DFT results

strained cells' levels (r2SCAN, without spin-orbit coupling) gives Ge2TeSe (R3m) (temperature: 600, bands: hse06, carriers: holes, doping: 19) a holes' deformation potential of 3.5 eV.